Calculated properties

formula & space group & theory & ΔH$_f$ [eV per atom] & experiment \\
\hline
F$_6$NaW & C2/m & r2SCAN+U & -2.90 & F6NaW (phase not stated): formation enthalpy -2211 kJ/mol (single crystal) \\
F$_{19}$Li$_3$Zr$_4$ & P$\bar{1}$ & r²SCAN & -3.84 & - \\
Ag$_{12}$AlAu$_6$ & R$\bar{3}$ & r²SCAN & -0.05 & - \\
AmB$_2$H$_8$ & Fdd2 & r²SCAN & -0.35 & - \\
Rh$_5$TaTi$_4$ & P4/mmm & r²SCAN & -0.74 & - \\
AsFe$_8$ & I4/mmm & r²SCAN & 0.05 & - \\
Ba$_2$GaSe$_5$Ti & Cmc2$_1$ & r2SCAN+rVV10 & -1.66 & - \\
CsF$_6$NiPb & P312 & r2SCAN+U & -2.41 & - \\
Zr3SnB & Cmcm & r²SCAN & -0.63 & - \\
orthorhombic Br$_3$CsPb & - & r2SCAN+rVV10 & -1.48 & - \\
BaMg$_2$Sc & P4/mmm & r²SCAN & 0.02 & - \\
H$_5$OsPr & Cmcm & r²SCAN & -0.48 & - \\